{"formula": "dissociative electron attachment to gas-phase InH₃(NH₃) giving InH₂(NH₃)⁻ (a weakly bound complex of fragments) + H", "xc": "ωB97M-V//ωB97X-D3(BJ)", "remark": "not checked against measurements", "thermodynamic threshold energy at 0 K [eV]": 2.17}
{"formula": "gas-phase reaction e + WCl₂Br₃ → WClBr₃ + Cl⁺ + 2e", "xc": "B2GP-PLYP-D3(BJ)//ωB97X-D3(BJ)", "remark": "not checked against measurements", "thermodynamic threshold energy at 0 K [eV]": 15.72}
{"formula": "gas-phase dissociative electron attachment e⁻ + InBr3(OMe2) → InBr2(OMe2) + Br⁻", "xc": "PBE0-D3(BJ)//ωB97X-D3(BJ)", "remark": "not checked against measurements", "thermodynamic threshold energy at 0 K [eV]": 0.11}
{"formula": "gas-phase ion-pair dissociation e⁻ + TeHI → TeI⁺ + H⁻ + e⁻", "xc": "B2GP-PLYP-D3(BJ)//ωB97X-D3(BJ)", "remark": "not checked against measurements", "thermodynamic threshold energy at 0 K [eV]": 10.25}
{"formula": "gas-phase ion-pair dissociation e⁻ + GaBr₃(CO) → GaBr₂(CO)⁺ + Br⁻ + e⁻", "xc": "PBE0-D3(BJ)//ωB97X-D3(BJ)", "remark": "not checked against measurements", "thermodynamic threshold energy at 0 K [eV]": 7.62}
{"formula": "gas-phase dissociative ionization e⁻ + NHSiMe3 → (CH3)2SiNH⁺ + CH3 + 2 e⁻", "case": "parent molecule: trimethylsilylaminyl radical", "xc": "ωB97M-V//ωB97X-D3(BJ)", "remark": "not checked against measurements", "thermodynamic threshold energy at 0 K [eV]": 10.04}
{"formula": "gas-phase reaction e + WOF₄ → WF₄ + O⁺ + 2e", "xc": "r2SCAN-D4//ωB97X-D3(BJ)", "remark": "not checked against measurements", "thermodynamic threshold energy at 0 K [eV]": 21.21}
{"formula": "gas-phase dissociative ionization e⁻ + SnH2(vinyl) → SnH(vinyl) + H⁺ + 2 e⁻", "xc": "r2SCAN-D4//ωB97X-D3(BJ)", "remark": "not checked against measurements", "thermodynamic threshold energy at 0 K [eV]": 15.65}